initially bare Mo(100), after adsorbing 7.6 N per nm², 0.79 nm² cell by r²SCAN+rVV10 (remark: from a provisional projection; r2SCAN+rVV10's magnetism here may be an artefact) => mean ICOHP per N-Mo bond, added N with 4 Mo neighbors -3.92 eV, mean N-Mo bond order (ICOBI) for added N bonded to 4 Mo 0.59